A sheet of TaMoSe4 was studied in r2SCAN+SOC, where its density of states within about 0.4 eV of the Fermi level equals 0.487 states/eV per atom.
Within optB86b-vdW, orthorhombic CoNiSi [No. 62] is found to have a density of states within about 0.4 eV of the Fermi level of 0.787 states/eV per atom.
Within hybrid DFT (HSE06), the neutral Fe_Si defect in tetragonal ScFe4Si2 [No. 136] (calculated in a cell of 28 atoms) is found to have a density of states within about 0.4 eV of the Fermi level of 0.412 states/eV per atom, a spin polarisation near the Fermi level of -17.04 %, a net spin moment of the cell of 42.16 μB and a largest spin moment on one atom of 2.838 μB.
orthorhombic Ta6WMo5 [No. 71] was studied in DFT (r2SCAN), where its density of states within about 0.4 eV of the Fermi level equals 0.744 states/eV per atom.
Within DFT-LDA, the In_Al defect in hexagonal LaPd2Al3 [No. 191] (16.7% In-doped) is found to have a density of states within about 0.4 eV of the Fermi level of 0.482 states/eV per atom.
The neutral Si_Fe defect (site 3 of 6) in orthorhombic Fe14CoSi [No. 65] (calculated in a cell of 32 atoms) was studied in DFT (PBEsol), where its density of states within about 0.4 eV of the Fermi level equals 0.921 states/eV per atom, its spin polarisation near the Fermi level equals 6.00 %, its net spin moment of the cell equals 59.65 μB and its largest spin moment on one atom equals 2.264 μB.
Co3Ni4Cu [P4mm] was studied in AM05, where its density of states within about 0.4 eV of the Fermi level equals 1.220 states/eV per atom, its spin polarisation near the Fermi level equals -60.62 % and its largest spin moment on one atom equals 1.672 μB.
Ni substituting for Co in SrCo2C2 [I4/mmm] (1 in 10) was studied in AM05, where its density of states within about 0.4 eV of the Fermi level equals 0.329 states/eV per atom.